First-principles data

formula & symmetry & case & functional & result \\
\hline
FrEuZnTe3 & Cmcm, No. 63 & 151Eu Mössbauer spectrum & r²SCAN+rVV10 & isomer shift against EuF3 (Eu) -5.6 mm/s; quadrupole coupling (Eu) -0.69 mm/s; field gradient Vzz (Eu) -0.55 ×10²¹ V/m²; field gradient's asymmetry (Eu) 0.18 \\
Zn3Ga12Al & P-1, No. 2 & - & r²SCAN & elastic constant (C11) 130 GPa; elastic constant (C12) 47.7 GPa; elastic constant (C13) 52.6 GPa; elastic constant (C22) 80.6 GPa; elastic constant (C23) 54.1 GPa; elastic constant (C33) 72.9 GPa \\